## KNa₂SbF₆ (space group R3)
r²SCAN results
formation energy from the elements: -2.80 eV per atom

## Rb₂MoCl₂F₄ (space group C2/m)
r²SCAN+U results
formation energy from the elements: -2.57 eV per atom

## LaPtAsO (space group P4/nmm)
r²SCAN results
formation energy from the elements: -2.04 eV per atom

## YbFe(PO₄)₂ (space group C2/m)
r²SCAN+U results
formation energy from the elements: -2.65 eV per atom

## barium magnesium fluoride (BaMg₂F₆) (space group P4/mmm)
r²SCAN results
formation energy from the elements: -3.92 eV per atom

## ZrRhPtZn (space group I-4m2)
r²SCAN results
formation energy from the elements: -0.91 eV per atom

## cesium silver molybdenum chloride (Cs₂AgMoCl₆) (space group R3̄m)
r²SCAN+U+rVV10 results
formation energy from the elements: -1.65 eV per atom

## cesium thallium manganese chloride (CsTl₂Mn₃Cl₉) (space group R3̄m)
r²SCAN+U+rVV10 results
formation energy from the elements: -1.63 eV per atom

## intermetallic MgCu₅In₇ (space group Imm2)
r²SCAN results
formation energy from the elements: 0.01 eV per atom

## cobalt ruthenium phosphide (CoRuP) (space group P4/nmm)
r²SCAN results
formation energy from the elements: -0.46 eV per atom

## thorium bismuth nitride (Th₃Bi₂N₂) (space group C2/m)
r²SCAN+rVV10 results
formation energy from the elements: -1.51 eV per atom

## cesium scandium fluoride (CsSc₂F₇) (space group Cmmm)
r²SCAN results
formation energy from the elements: -4.05 eV per atom